Computed values

1. MnFeAs<sub>2</sub> in Pmn2<sub>1</sub>: DFT-r2SCAN volume per atom 15.5 A^3/atom
2. Ag<sub>3</sub>W<sub>2</sub>O<sub>8</sub> in C2/m: DFT-HSE06 (remark: the magnetic order is undecided) maximum on-site magnetic moment 0.53 μ_B, saturation magnetization 0.05 T